DFT results

Task: estimate the DFT-PBE result for RbTlSe₂ [I4/mcm].
Answer: magnetic moment 0.00 μB per atom

Task: estimate the DFT-r2SCAN result for MgAuPb [F-43m].
Answer: magnetic moment 0.00 μB per atom

Task: estimate the DFT-PBE result for CuMn₂SnSe₄ [I-42m].
Answer: magnetic moment 0.00 μB per atom

Q: What does r²SCAN+U give for zinc-blende CuCl [F-43m]?
A: The magnetic moment is 0.00 μB per atom.

Task: estimate the DFT-r2SCAN result for CeNiPd6 [Fm-3m].
Answer: magnetic moment 0.00 μB per atom

Q: What does DFT-r2SCAN give for LaRu₂B₂ [I4/mmm]?
A: The magnetic moment is 0.00 μB per atom.

Q: What does DFT-r2SCAN give for Ca2BeIrO6 [Pc]?
A: The magnetic moment is 0.00 μB per atom.

Task: estimate the DFT-r2SCAN result for Na₂MgC₄ [C2/m].
Answer: magnetic moment 0.00 μB per atom

Q: What does r²SCAN+rVV10 give for CuMgScS₃ [R3m]?
A: The magnetic moment is 0.00 μB per atom.

Task: estimate the DFT-r2SCAN result for Co₉Se₈ [P1].
Answer: magnetic moment 0.07 μB per atom

Task: estimate the DFT-PBE result for YbTe [Fm-3m].
Answer: magnetic moment 0.00 μB per atom

Task: estimate the DFT-r2SCAN result for Lu2O2(SO3) [Cc].
Answer: magnetic moment 0.00 μB per atom

Q: What does DFT-r2SCAN give for RbBF₄ [P4/nbm]?
A: The magnetic moment is 0.00 μB per atom.

Task: estimate the DFT-r2SCAN result for MgPdAu [Pnma].
Answer: magnetic moment 0.00 μB per atom

Q: What does DFT-r2SCAN give for Tl₃SbS₄ [I-43m]?
A: The magnetic moment is 0.00 μB per atom.

Task: estimate the DFT-r2SCAN result for FeCoP₃Se [P-1].
Answer: magnetic moment 0.00 μB per atom